formula  space group  case  theory  remark  result
COOH adsorbed on Ru(0001) precovered with 1.3 chd per nm²  -  1.59 nm² cell, chd: 1,3-cyclohexadiene  rev-vdW-DF2  this method missed its lab check on clean surfaces; the search may have missed a lower arrangement of the layer  formation energy (gas-phase references: H₂O, CH₄, H₂) 0.98 eV
Cu(vtms) adsorbed on Al/Cu-terminated θ-CuAl2(101)  -  vtms: vinyltrimethylsilane, SiC5H12  rev-vdW-DF2  -  nearest-neighbour Cu_ads–Al_surf distance 2.47 Å; minimum Cu(ads)-Cu(surf) bond distance 2.54 Å; nearest-neighbour C_ads–Al_surf distance 2.06 Å; nearest-neighbour C_ads–Cu_surf distance 2.27 Å; d_Cu–C of the adsorbed species 2.07 Å; C–C bond length in the adsorbate 1.57 Å
C-doped BP (F-43m, 6.25% of B sites substituted, 2.7×10²¹ cm⁻³)  -  periodic neutral impurities, r2SCAN lattice of the undoped host, spin-orbit coupling neglected  LAK on r2SCAN geometries  not checked against measurements  v_doped/v_undoped (band velocity at the Fermi surface, supercell folding corrected) 0.97; unfolded-band spectral weight at kF 80 %; proportion of the band's wavefunction weight on C sites at E = EF 7.5 %; site-projected band weight at the Fermi surface (replaced atom, before doping) 2.3 %
amorphous Al2O3 on β-Ga2O3(-201)  -  Al atom (bonded to 4 O at 1.80 to 1.88 Å; 1.9 Å from the defect's centre; 4.1 Å into the amorphous Al2O3 from the interface) at an O vacancy (charge +1; spin moment 1 μB; 4.4 Å into the amorphous Al2O3 from the interface) in a stack  PBEsol ΔSCF on HSE06 geometries  atoms' shifts narrowly missed their lab check; one small model of the interface; the glass has partly ordered; the frozen core made Al's shifts 12% off in test molecules  initial-state contribution to the Al 2p core-level shift relative to the mean line position inside defect-free amorphous Al₂O₃ 0.69 eV; final-state term in ΔEB(Al 2p), taking the interior mean of the defect-free amorphous Al₂O₃ as zero -0.59 eV
rhombohedral perovskite LAO  -  palladium in an interstitial position (Pdᵢ)  DD-RSH-CAM  -  Pd–O nearest-neighbour bond length for charge +2 1.96 Å; Pd–O nearest-neighbour bond length for charge +1 2.09 Å; Pd–O nearest-neighbour bond length for charge 0 2.12 Å
zinc-blende GeSi  -  platinum in an interstitial position (Ptᵢ), ordered structure, neutral charge state  PBEsol (partly with r2SCAN force constants) + T-matrix and Boltzmann transport  the same calculation in r2SCAN missed its lab check; may not be converged in the phonon mesh; rough, as it's largely extrapolated to long waves; from a small supercell, whose images affect the defect strongly; the real, disordered material conducts heat much less well; rough, as an atom is too loosely held to be harmonic  κL at 300 K with 1 × 10²¹ defects/cm³ 8.26 W m⁻¹ K⁻¹
Cl grain-boundary diffusion in fcc Ag along the Σ5 (210)[001] symmetric tilt boundary  -  -  RPBE  the same calculation in r2SCAN missed its lab check  vacancy-mediated migration barrier of substitutional Cl on Ag sites along [001], as an Cl–vacancy pair 0.38 eV; vacancy-mediated migration barrier of substitutional Cl on Ag sites along [12̄0], as an Cl–vacancy pair 0.48 eV; Em(Cl_i) along [001], interstitial or interstitialcy 0.22 eV
solid Yb(C12H26N5)(C5H5)2 (C12H26N5 has SMILES CC(C)N=C(N=C(N(C)C)N(C)C)[N-]C(C)C)  -  2 formula units per primitive cell of the P1̄ molecular crystal  rev-vdW-DF2  -  mean distance between bonded ytterbium and nitrogen atoms 2.258 Å; mean distance between bonded ytterbium and carbon atoms 2.624 Å; intermolecular d_min(H···H) 2.02 Å; closest approach of carbon and hydrogen atoms in different molecules 2.73 Å; intermolecular d_min(C···C) 3.49 Å
germanium (100)-(2×1) surface with one SH group and one hydrogen atom per dimer and the groups lined up on one side of the row  -  band of the bend of GeH bonded to three Ge (2 modes per cell) at the reacting site before the step S-H* + MoO2Cl2 → S-MoO2Cl* + HCl, cell covering 1.3 square nanometres  rev-vdW-DF2  -  intensity-weighted harmonic frequency ΣI_iω_i/ΣI_i 513 cm-1
Mg cluster with 4 atoms on Mo(110)  -  adsorption only, no surface reaction  RPBE  the same calculation in r2SCAN+rVV10 missed its lab check; a larger cell may hold a lower, longer shape  heaped or upright form energy, taken relative to the flat-lying form 1.24 eV
wurtzite ZnO  P63mc  Sb on Zn's site, net spin 1 μB at charge +2 and 0 μB at charge +1  HISS + one-dimensional multiphonon theory with HSE06 coupling  one charge is never the lowest (negative U); near or past the s-wave limit, so it only shows fast capture; such values missed their lab check badly, and real capture can be far faster  direct multiphonon-emission cross section for conduction-band electron capture at 300 K, q = +2 1.5e-13 cm²
indium-doped Zn₂SnO₄ (P₄₁₂₂) with In substituting on 3.12% of Zn sites (7.7×10²⁰ cm⁻³)  -  neutral dopants periodically arranged on sites of symmetry 2 with 6-fold oxygen coordination, undoped lattice constants from r2SCAN, SOC omitted  TASK on r2SCAN geometries  not checked against measurements; another form is close in energy, and other methods may prefer it  doping-induced shift of the lowest VBM-derived level -0.240 eV; Bloch spectral weight of the lowest level of the split VBM 7 %; doping-induced shift of the second-lowest sublevel of the split valence band edge -0.008 eV; spectral weight of the second-lowest VBM-derived level 87 %